First-principles data

With rev-vdW-DF2, we obtain for CFO on the (0001) surface of ruthenium (remark: some starts fell apart, so it may be short-lived) a net Bader charge on the adsorbate of -0.51 e, a work function change on adsorption (one adsorbate per 1.02 nm²) of 0.24 eV and a highest harmonic wavenumber of the adsorbate of 1402 cm-1. Calculations on an N atom (bonded to 3 Si at 1.75 to 1.79 Å; 2.9 Å from the defect's centre; 2.9 Å into the amorphous Si3N4 from the interface) at interstitial H (charge +1; 1.5 Å into the amorphous Si3N4 from the interface) in a stack of Si(001)–Si3N4 interface with PBEsol ΔSCF on HSE06 geometries (remark: atoms' shifts narrowly missed their lab check; one small model of the interface) yield a core-level N 1s binding-energy shift (relative to the mean line inside the amorphous Si3N4 without the defect) of 0.75 eV, an initial-state part of the N 1s shift (relative to the mean line inside the amorphous Si3N4 without the defect) of 0.87 eV and a final-state (screening) part of the N 1s shift (relative to the mean line inside the amorphous Si3N4 without the defect) of -0.12 eV.